{"compound": "one adsorbed nickel atom at a step with a triangular microfacet (B type) on the (111) surface of palladium", "method": "DFT-PBEsol", "d(Pd)_min at the bottom of the step [angstrom]": 2.37, "Bader charge at the foot of the step [e]": 0.27, "magnitude of the Hirshfeld spin moment at the step's foot [μB]": 0.95}